Computed values

DFT-r2SCAN run on Ba4Nb2O9 [P63/m], Ag interstitial finished: binding energy of one added Ag atom = -2.91 eV, volume that one added Ag atom takes up = 6.7 Å³, change of the cell's net moment with one Ag atom added = 1 μB